When rhombohedral ordered Cd0.5Zn0.5O (R3m) is calculated with DFT-PBEsol, the ρ is 6.257 g/cm3, the average nearest-neighbor distance is 2.018 angstrom, the lattice constant a is 3.366 angstrom, the c lattice constant is 17.02 angstrom and the ⟨d⟩ from the O site to its 4 NNs is 2.090 angstrom.
We ran DFT (LDA) on hexagonal AlBN2 (P-6m2) and found that its mean atomic volume is 11.8 A^3/atom.
When monoclinic ordered Sn0.5Ge0.5Se0.5Te0.5 (Pm) (+3.6% [100]/[010] shear strain) is calculated with GLLB-SC, the me* is 0.26 m_0.
We ran MACE-MPA-0 (machine-learned potential) on orthorhombic LaScO3 (Pnma) (+2.4% biaxial strain in the (001) plane, other dimensions held) and found that its elastic strain energy is 15.69 meV per atom and its mean biaxial stress (tension positive) is 7.368 GPa.